Computed values

GGA-PBE predicts that AuNiSb2 (11-20) in P-3m1 (slab thickness = 8.4 Å) (remark: doubtful) has an average DOS within approximately ±0.2 eV of the Fermi level of 0.503 states/eV per atom.
GGA-PBE gives the (100) surface of Ni2GaBi in Pmn21 (6.1 Å film) a work function φ of 4.40 eV.